Computed values

Calculations on ordered LuTe0.5S0.5 (R3m) with PET-OMat-S (machine-learned potential) yield a Debye temperature from elastic constants of 256.5 K.